1. Pt2SiS4 (space group R-3m): r2SCAN+rVV10 ρ_calc 6.14 g/cm3, cohesive energy per atom 4.64 eV per atom, DOS at EF 0.24 per eV per atom
2. MgNiFeSnSe4 (space group Pm): r2SCAN+rVV10 average volume per atom 21.8 Å3/atom
3. MnB (space group Cmcm, No. 63), j: 0.6, double counting: fixed, bands: r2scan, kelvin: 600: r2SCAN+DMFT at 600 K with J = 0.6 eV and a fixed double counting, paramagnetic energy gap from paramagnetic DMFT 0.0 eV, max. long-lived local moment mz (DMFT, PM phase) 0.76 μB, maximum root-mean-square z component of the instantaneous local moment in DMFT 1.97 μB; vs lab value: MnB (Pnma): band gap 0 eV (a metal, no gap)
4. NaCl-type BaO: HSE06 calculated electronic band gap 3.32 eV; vs lab value: band gap 4.2 eV (single crystal)
5. NbAl3O6 (space group P63/mmc, No. 194): r2SCAN calculated direct band gap 2.39 eV
6. Ga2Mg2O5 (space group C2/m, No. 12): r2SCAN ρ_calc 5.00 g/cm3, decomposition energy ΔEd (compound minus competing phases) 50 meV/atom, cohesive energy per atom 5.06 eV per atom
7. NiSO3·5H2O (space group P1, No. 1): r2SCAN+rVV10 bulk elastic modulus 43 GPa
8. IrSbTe3 (space group Pc, No. 7), NSP calculation: r2SCAN+rVV10 ρ_calc 8.63 g/cm3, cohesive energy per atom 3.77 eV per atom, DOS at EF 0.237 per eV per atom